Computed values

## Zn in the Σ = 5 (210) symmetric tilt boundary of fcc Ir, tilt axis [001], 1.21 solute atoms per nm²
RPBE results
remark: the same calculation in r2SCAN missed its lab check
lowest segregation energy E_seg,min with respect to the most stable solute site in bulk Ir (negative if bound): -0.35 eV